formula & space group & system & functional & D(E) averaged from about 0.2 eV below to about 0.2 eV above EF [states/eV per atom] \\
\hline
Pt2Cu5Ge & Pbam & (100) surface, 13.1 Å film & r2SCAN+rVV10+SOC & 0.333 \\